Crystal  Symmetry  System  Method  Result
W5GeSi9  Fmm2, orthorhombic  -  DFT-PBE  longest distance from W to its first shell of neighbours 2.677 Å
W6Ta  C2/m, monoclinic  -3.6% isotropic strain within the (001) plane  DFT-r2SCAN  longest distance from W to its first shell of neighbours 2.783 Å; strain normal to the (001) plane 3.218 %
WMoSi4  P2  +1% biaxial strain in the (100) plane  DFT-PBEsol  longest distance from W to its first shell of neighbours 2.667 Å; strain normal to the (100) plane -0.484 %
WTaAs2  Pmm2, orthorhombic  -3.6% isotropic strain within the (100) plane  DFT-r2SCAN  longest distance from W to its first shell of neighbours 2.544 Å; strain normal to the (100) plane 3.707 %
Mo6W  Fmmm, orthorhombic  -2% isotropic strain within the (010) plane  DFT-PBEsol  longest distance from W to its first shell of neighbours 2.729 Å; strain normal to the (010) plane 1.788 %
WMo3S8  Pmm2  -2.4% biaxial strain in the (010) plane  PBE+D3(BJ)  longest distance from W to its first shell of neighbours 2.390 Å; strain normal to the (010) plane 0.836 %
W3V2TiN6  Imm2, orthorhombic  -1.5% axial strain in the [001] direction  DFT-r2SCAN  longest distance from W to its first shell of neighbours 2.142 Å; mean transverse strain 0.303 %
WTiO4  Cmmm  +1% biaxial strain in the (010) plane  DFT-PBE  longest distance from W to its first shell of neighbours 2.036 Å; strain normal to the (010) plane -0.414 %
W3MoSi8  P2/m  +2.4% uniaxial strain along [001]  DFT-PBEsol  longest distance from W to its first shell of neighbours 2.671 Å; mean transverse strain -0.352 %
MoW3O12  Pmm2, orthorhombic  -0.8% isotropic strain within the (001) plane  DFT-PBEsol  longest distance from W to its first shell of neighbours 1.886 Å; strain normal to the (001) plane 0.833 %
ReMo2WS8  Pmm2, orthorhombic  +1.2% axial strain in the [010] direction  rev-vdW-DF2  longest distance from W to its first shell of neighbours 2.413 Å; mean transverse strain -0.071 %
W2Mo3  C2/m  +1.5% uniaxial strain along [100]  DFT-r2SCAN  longest distance from W to its first shell of neighbours 2.760 Å; mean transverse strain -0.405 %